Calculated properties

Compound  Space group  Functional  Remark  ΔHf [eV per atom]
Au1 Cu2 Se4 V1  P4̄2m, #111  r2SCAN meta-GGA  -  -0.5
Ag2 Pd3 Pt1 S6  P3̄m1, #164  r2SCAN+SOC  -  -0.4
In1 Mg1 Rh2  P4/mmm, #123  SCAN+rVV10  -  -0.6
Sc4Pd3AuAg4  Imm2  r2SCAN meta-GGA  -  -0.6
Al1 Ga2 P2 Sb1  P3m1, #156  r2SCAN meta-GGA  -  -0.4
Ca1 S6 Sr1  P4̄, #81  DFT-LDA  -  -1.2
I4 K2 Se1  I4/mmm, #139  RPA@r2SCAN  -  -1.1
As1 Au1 Ge1  P3m1, #156  HSE06 hybrid DFT  -  0.2
Hf4BN  Cmmm  mBEEF  doubtful: it includes the strain energy of another functional's geometry  -0.8
Ge2 Nb1 Ti1  P2/m, #10  r2SCAN meta-GGA  -  -0.4
S1 Se1 Sn2  C2/m, #12  GGA-PBEsol  -  -0.5
Cu2 La1 S4 Y1  P3̄m1, #164  r2SCAN meta-GGA  -  -1.5
β-Sn₃N₄  -  PBEsol+D3  doubtful: it includes the strain energy of another functional's geometry  0.2
Ca1 Hg1 O2  P6₃/mmc, #194  DFT-LDA  doubtful: it includes the strain energy of another functional's geometry  -2.0
Al2 In3 P2 Sb3  R3m, #160  DFT-LDA  -  -0.2
As4 Be1 Ge2 Zn1  I4̄2m, #121  r2SCAN+SOC  doubtful: it includes the strain energy of another functional's geometry  -0.2
Ge1 Mg4 Se5  I4/m, #87  GGA-PBEsol  -  -1.0
C3 Nb1 Ta1 Ti1  Imm2, #44  HSE06 hybrid DFT  doubtful: it includes the strain energy of another functional's geometry  -0.9
Ge8 Si1 Sn3  P3m1, #156  optB88-vdW  -  0.1
O5 Pb1 W1  Cm, #8  GGA-PBEsol  -  -1.5
Hf2ZrSnSe8  P3m1  optB88-vdW  -  -1.2
B2 Cu2 S1 Se2 Te1  C2, #5  PET-MAD-S 1.6 (machine-learned potential)  -  -0.2
TaWMoP3  R3  RPA@r2SCAN  -  -0.7
BaPt2Ga2  I4/mmm  vdW-DF2  -  -0.9